Computed values

Q: What does HSE12s give for Sr<sub>6</sub>SeTe<sub>5</sub>(010) in No. 12 (6.9 Å thick)?
A: The calculated smallest direct gap is 1.665 eV.

Task: estimate the r2SCAN+D3(BJ) result for a neutral Ga-on-Ta antisite (3-fold site) in Ta5GaB2 in Fmmm (32-atom cell, from the pure elements).
Answer: E<sub>form</sub> 2.49 eV

Task: estimate the GGA-PBEsol result for RbDyO<sub>2</sub> in No. 166.
Answer: mean density of states in a window of roughly ±0.4 eV centred on E<sub>F</sub> 1.109 states/eV per atom, spin polarization near E<sub>F</sub> -100 % and maximum site-projected spin moment 4.827 μB

Task: estimate the HSE result for the (11-20) surface of ZrNb3Al2C2 in P3m1 (7.8 Å film) (remark: doubtful: it includes the strain energy of another functional's geometry).
Answer: specific surface energy 2.60 J m⁻²

Task: estimate the GGA-PBEsol result for BaVNiAs<sub>2</sub>(100) in No. 119 (4.0 Å thick).
Answer: conduction band minimum below the vacuum level 4.00 eV

Q: What does r²SCAN give for a neutral Vac<sub>O</sub> center (site 2 of 3) in huntite-type LaFe<sub>3</sub>B<sub>4</sub>O<sub>12</sub> (40-atom supercell) (remark: not the ground state)?
A: The average outward displacement of the defect's nearest neighbors is 0.617 Å and the largest displacement of a host atom is 0.617 Å.

Task: estimate the GGA-PBEsol result for GdPd<sub>2</sub>SiGe in No. 63.
Answer: net spin moment 1.41 μB per atom

Q: What does PET-OMAD-S (machine-learned potential) give for a neutral Vac<sub>Zn</sub> center (3-fold site) in Ba<sub>3</sub>Zn<sub>4</sub>Si<sub>4</sub> in No. 71 (33-atom supercell, referenced to the pure elements)?
A: The E<sub>form</sub> is 1.22 eV.

Q: What does mBEEF give for a Cl<sub>B</sub> center in AlB2-type scandium diboride (1/16 substitution)?
A: The mean density of states in a window of roughly ±0.4 eV centred on E<sub>F</sub> is 0.238 states/eV per atom.

Task: estimate the M08-HX result for a Te<sub>Cu</sub> center (site 1 of 2) in enargite-type copper thiophosphate (1/12 substitution).
Answer: calculated largest energy gap near the Fermi level 3.604 eV, calculated ε(lowest unoccupied) − ε(highest occupied) 3.604 eV, net spin magnetic moment per cell 1 μB and maximum site-projected spin moment 0.566 μB

Q: What does r²SCAN give for ScGaAl<sub>8</sub>N<sub>10</sub> in No. 12?
A: The hole eff. mass (directional harmonic avg.) is 0.576 m0 and the mixing energy relative to GaAl<sub>4</sub>N<sub>5</sub> and ScAl<sub>4</sub>N<sub>5</sub> in the Immm structure is -6.242 meV atom⁻¹.

Q: What does DFT-LDA give for a C<sub>O</sub> center in antiperovskite Ca<sub>3</sub>SnO (1/8 substitution) (remark: doubtful: it includes the strain energy of another functional's geometry)?
A: The substitutional energy is 8.11 eV.

Task: estimate the GGA-PBEsol result for a neutral native Ag interstitial in Ag2CuSe4Sn in #82 (simulation box of 32 atoms).
Answer: mean density of states in a window of roughly ±0.4 eV centred on E<sub>F</sub> 0.442 states/eV per atom

Q: What does MACE-MPA-0+D3(BJ) (machine-learned potential) give for Si<sub>2</sub>GeO<sub>6</sub> in No. 21?
A: The V/N is 14.6 A^3/atom.

Task: estimate the r²SCAN result for Ga<sub>5</sub>Al<sub>7</sub> in No. 12.
Answer: a-axis length 14.74 Å, unit-cell edge length b 2.835 Å and unit-cell edge length c 10.76 Å

Q: What does optPBE-vdW give for a neutral Vac<sub>Fe</sub> center in Ca<sub>2</sub>FeIrO<sub>6</sub> in No. 12 (40-atom supercell) (remark: not the ground state; doubtful)?
A: The mean density of states in a window of roughly ±0.4 eV centred on E<sub>F</sub> is 0.596 states/eV per atom, the spin polarization near E<sub>F</sub> is 14.33 %, the net spin magnetic moment per cell is 9.13 μB and the maximum site-projected spin moment is 3.628 μB.

Q: What does optB88-vdW give for HfZrSnS<sub>6</sub> in No. 146?
A: The electron effective mass m* is 0.57 m0.

Q: What does GGA-PBEsol give for Ti<sub>4</sub>C<sub>3</sub>As in No. 194?
A: The C33 is 346.6 GPa, the C44 is 168.6 GPa and the polycrystalline Poisson's ratio ν (Hill average) is 0.265.

Q: What does HSE give for a Mg<sub>Zn</sub> center (next to 4 Ru and 8 Zn) in RuAg<sub>2</sub>Zn<sub>5</sub> in No. 12 (1/20 substitution)?
A: The substitutional energy is 0.13 eV.

Q: What does r²SCAN give for Cu<sub>5</sub>Co<sub>2</sub>PtNi<sub>6</sub> in No. 8?
A: The net spin moment is 0.56 μB per atom.

Q: What does HSE give for Te substituting for Se in a sheet of MgPSe3 (1 in 24)?
A: The a-axis length is 6.441 Å, the thickness t measured between outermost atomic centres is 3.712 Å, the mean distance between the dopant and the closest atom is 2.411 Å and the change in the in-plane area per atom is 0.739 %.

Task: estimate the GGA-PBEsol result for a neutral Vac<sub>Ti</sub> center in TiIrAl<sub>3</sub> in No. 221 (30-atom supercell).
Answer: mean density of states in a window of roughly ±0.4 eV centred on E<sub>F</sub> 0.674 states/eV per atom, net spin magnetic moment per cell 0.001 μB and maximum site-projected spin moment 0.000 μB

Q: What does HSE12s give for VGe<sub>2</sub>O<sub>6</sub> in No. 15?
A: The maximum site-projected spin moment is 0.848 μB.

Q: What does GGA-PBEsol give for VW in No. 227?
A: The calculated band gap is 0.00 eV.

Q: What does PET-OMat-S+D3(BJ) (machine-learned potential) give for a Sn<sub>Ga</sub> center (4-fold site) in KGa<sub>3</sub> in No. 22 (1/18 substitution)?
A: The substitutional energy is 0.31 eV.

Q: What does DFT-LDA give for a Zn<sub>Li</sub> center in antifluorite lithium sulfide in No. 225 (1/32 substitution)?
A: The calculated largest energy gap near the Fermi level is 3.236 eV and the calculated ε(lowest unoccupied) − ε(highest occupied) is 0.000 eV.

Task: estimate the rev-vdW-DF2 result for a neutral Se-on-S antisite (next to 1 Ta and 2 W) in TaW3S4Se4 in Pmm2 (24-atom cell, from the pure elements).
Answer: E<sub>form</sub> 0.63 eV

Q: What does HSE give for a Mg<sub>Co</sub> center in L21 NbCo<sub>2</sub>Al (with 25% magnesium)?
A: The mean density of states in a window of roughly ±0.4 eV centred on E<sub>F</sub> is 0.260 states/eV per atom, the spin polarization near E<sub>F</sub> is 26.07 %, the net spin magnetic moment per cell is 3.231 μB and the maximum site-projected spin moment is 1.603 μB.

Q: What does GGA-PBEsol give for Ni<sub>4</sub>AuS<sub>8</sub> in No. 216?
A: The mean density of states in a window of roughly ±0.4 eV centred on E<sub>F</sub> is 0.547 states/eV per atom.

Q: What does r²SCAN give for Sr8Bi3SbO2 in Amm2?
A: The V/N is 31.7 A^3/atom.

Q: What does r2SCAN+rVV10 give for a Cr<sub>Ge</sub> center in thortveitite-type scandium pyrogermanate in No. 12 (1/6 substitution)?
A: The calculated largest energy gap near the Fermi level is 1.928 eV and the calculated ε(lowest unoccupied) − ε(highest occupied) is 1.928 eV.

Task: estimate the HISS result for a (100) surface slab of Ba<sub>2</sub>SrS<sub>3</sub> (~11 Å slab cut parallel to {110} of the cubic parent structure, with Ra occupying the outermost Ba sites).
Answer: ionisation energy 4.39 eV